Calculated properties

We ran PBEsol on ordered Hf₀.₅Ti₂.₅Ni₂Zn (space group I4/mmm) (remark: doubtful: the cell and its end members may not have kept one structure) and found that its mixing energy relative to Ti₃Ni₂Zn and Hf₃Ni₂Zn in the P4/mmm structure is -7.624 meV per atom.